Formula & Symmetry & Functional & Net moment [μB/atom] \\
\hline
B2 C1 Co3 Mn3 & P-6, #174 & r²SCAN & 1.40 \\
K1 S3 Sn1 & P-1, #2 & r2SCAN+rVV10 & 0.00 \\